{"formula": "Ru₄Ir₃", "sg": "#156", "case": "at 12 GPa", "xc": "PBE", "density of states within about 0.4 eV of the Fermi level [states/eV per atom]": 0.832}
{"formula": "Fe₅Co₆Pt₂Ni", "sg": "#99", "case": "+3% uniaxial strain along [110], other dimensions held", "xc": "PBEsol", "density of states within about 0.4 eV of the Fermi level [states/eV per atom]": 0.879, "spin polarisation near the Fermi level [%]": -52.91, "largest spin moment on one atom [μB]": 2.767, "energy relative to the unstrained cell [meV/atom]": 11.18, "uniaxial stress, positive in tension [GPa]": 10.31}
{"formula": "Ti2SnMoS8", "sg": "P3m1", "xc": "PBE", "density of states within about 0.4 eV of the Fermi level [states/eV per atom]": 0.299}
{"formula": "ZrMoO4", "sg": "P21", "case": "+1.5% uniaxial strain along [001]", "xc": "PBE", "density of states within about 0.4 eV of the Fermi level [states/eV per atom]": 0.393}
{"formula": "WMoSe₂Te₂", "sg": "#6", "case": "+2% uniaxial strain along [100], other dimensions held", "xc": "TPSS", "density of states within about 0.4 eV of the Fermi level [states/eV per atom]": 0.319}
{"formula": "TaNbN₂", "sg": "#174", "case": "+3% uniaxial strain along [0001]", "xc": "PBEsol", "density of states within about 0.4 eV of the Fermi level [states/eV per atom]": 0.139, "energy relative to the unstrained cell [meV/atom]": 16.56, "uniaxial stress, positive in tension [GPa]": 15.72}
{"formula": "Pt₅Ni₃Ge₂Si₆", "sg": "#6", "case": "+0.75% uniaxial strain along [100]", "xc": "r2SCAN", "density of states within about 0.4 eV of the Fermi level [states/eV per atom]": 0.284}
{"formula": "B₁₃Ge₂", "sg": "#166", "xc": "r2SCAN+SOC", "density of states within about 0.4 eV of the Fermi level [states/eV per atom]": 0.134}